Computed values

Crystal & Space group & Theory & Remark & ΔE_mix vs. C2/m Ca2Hf3O8 and C2/m Sr2Hf3O8 [meV/atom] \\
\hline
SrCaHf3O8 & Cm & vdW-DF-cx & doubtful: it includes the strain energy of another functional's geometry & 4.228 \\